First-principles data

| Compound | Theory | Transition-state C–C bond length for the bond being broken [angstrom] | Rigid-slab imaginary frequency at the first-order saddle point, given as a positive number [1/cm] | net Bader charge of the adsorbate at the transition state [e] | Change in forward activation energy on including zero-point energy [eV] |
|---|---|---|---|---|---|
| cyclo[C(CH)CH(O)CHCCCH]_ad → CHCCHCCCHCHO_ad on the (10-11) surface of Ru | rev-vdW-DF2 | 2.02 | 432 | -1.46 | -0.10 |
| decomposition of adsorbed CF3C(O)2CHC(CF3)O to adsorbed CHC(CF3)O and adsorbed CF3C(O)O on the Rh(111) surface | rev-vdW-DF2 | 1.98 | 411 | -1.18 | -0.04 |